First-principles data

With HSE, we obtain for BaLaS₂F in P4/nmm (-1% isotropic strain within the (100) plane) a computed smallest direct gap of 1.251 eV, an energy relative to the unstrained cell of 1.637 meV/atom and a mean in-plane stress, positive in tension of -1.010 GPa.
Calculations on Mg₂CdZnSe₄ in P4̄m2 with LDA yield a formation energy of -0.87 eV per atom.
Calculations on Mg₂TiPb in C2/m with r2SCAN+SOC yield a density of states within about 0.4 eV of the Fermi level of 0.626 states/eV per atom.
With WC, we obtain for Cu₂ZnSiSSe₃ in Cm (+1.6% isotropic strain within the (001) plane) a volume of 20.2 Å³ per atom.
With mBEEF, we obtain for In₂AlNAs₂ in P3m1 a computed band gap of 0.00 eV.
With GGA-PBEsol, we obtain for NbCu₂ in I4/mmm (remark: without LO-TO splitting) a highest zone-center phonon frequency of 229 cm⁻¹.
With HSE06+D3(BJ), we obtain for Zr₂TiTe₆ in P3̄m1 (remark: without LO-TO splitting) a highest zone-center phonon frequency of 292 cm⁻¹.
With r²SCAN, we obtain for Mg₂GeO₄ in Fd3̄m a lowest optical phonon at the zone centre (negative if imaginary) of 217.9 cm⁻¹, a mean lattice thermal conductivity at 300 K of 35.16 W/(m K) and a mean lattice thermal conductivity at 300 K with a single isotope of each element of 36.75 W/(m K).